With WC, we obtain for CdZn$_{2}$Se$_{3}$ (Cmc2$_{1}$, #36) an energy of mixing from CdSe and ZnSe in the P63mc structure of 0.688 meV/atom.
With Stillinger-Weber (force field), we obtain for Cd$_{5}$ZnSe$_{6}$ (P31m, #157) an energy of mixing from CdSe and ZnSe in the P63mc structure of 5.643 meV/atom.